DFT results

Compound; Symmetry; Case; Functional; Remark; Closest Lu···Lu contact [Å]; Shortest Lu–Al distance [Å]; Closest Al···Al contact [Å]
Al2Lu; Fd-3m, #227; disorder due to antisite defects, long-range order parameter 0.01, where 1 is ordered and 0 random; DFT (PBEsol); "the lattice partly rebuilt itself on relaxing; a cell changed shape, which a film might not allow"; 2.99; 2.75; 2.51